Computed values

Zr-doped 2H-WSe₂ (P63/mmc) with 4.17% of W sites substituted (6.7×10²⁰ cm⁻³), bulk layered crystal, periodic array of neutral dopants, at the undoped r2SCAN+rVV10 lattice, no spin-orbit coupling
functional: r²SCAN on r²SCAN+rVV10 geometries
remark: the same calculation in HSE06 missed its lab check
rigid-band optical effective mass of the undoped host along the c axis at the same hole density: 1.29 m0
optical mass m*_opt normal to c (undoped host, rigid bands, same hole concentration): 0.747 m0

α-Ga2O3 (R-3c) with Hf on 1.56% of the Ga sites (6.5×10²⁰ cm⁻³), periodic array of neutral dopants, at the undoped r2SCAN lattice, no spin-orbit coupling
functional: TASK on r²SCAN geometries
remark: the same calculation in HSE06 missed its lab check
optical effective mass along the c axis (undoped host, rigid bands, same electron concentration): 0.401 m0
m_opt,⊥c (undoped host, RBA, matched electron concentration): 0.382 m0

2H-MoSe2 (P63/mmc) with V on 4.17% of the Mo sites (6.7×10²⁰ cm⁻³), bulk layered crystal, periodic array of neutral dopants, at the undoped r2SCAN+rVV10 lattice, no spin-orbit coupling
functional: LAK on r²SCAN+rVV10 geometries
remark: the same calculation in HSE06 missed its lab check
rigid-band optical effective mass of the undoped host along the c axis at the same hole density: 1.26 m0
optical mass m*_opt normal to c (undoped host, rigid bands, same hole concentration): 0.896 m0